α-cristobalite SiO₂(101) with 4.9 Q³ silanols/nm², O atom (in Cl3H2HfO3Ti; bonded to H, Hf and Ti) of the adsorbed product of the step Hf-O-H* + TiCl4 → Hf-O-TiCl3* + HCl (earlier: HfCl4 binds at O-H and loses Cl as HCl, then H2O replaces the grafted group's Cl with OH, releasing HCl (three times)), surface coverage 0.61 nm⁻² by HSE06 ΔSCF on r2SCAN+rVV10 geometries (remark: its lab check passed, but had no case like this; the product may have lower forms) => BE(O 1s) relative to E_vac of the surface prior to adsorption (single-line experimental calibration) 538.29 eV, O 1s BE shift from the substrate signal 0.34 eV
a free-standing (10-10) film of 6 cation layers cut from wurtzite (P63mc) AlN, 2×1 cell, with 1 H2O taken up on each face per 31 Å² cell by r2SCAN+rVV10 (remark: not checked against measurements) => avg. bond length (cation layer no. 1 from the surface, top/bottom avg.) 1.877 Å, avg. bond length (cation layer no. 2 from the surface, top/bottom avg.) 1.890 Å, avg. bond length (cation layer no. 3 from the surface, top/bottom avg.) 1.888 Å
gaseous Ni(dmap)2, dmap: 1-dimethylamino-2-propoxide by PBE0-D3(BJ)//ωB97X-D3(BJ) => S–T gap (E_triplet − E_singlet) 5.3 kJ/mol
surface step MoO₂Cl₂* + Si* → MoO₂Cl* + SiCl* on an Mo(110) slab carrying 16.9 preadsorbed Si atoms per nm², slab cell with a surface area of 1.12 nm² by RPBE//rev-vdW-DF2 (remark: the surface itself rearranges) => transition-state energy relative to the separately adsorbed products 1.76 eV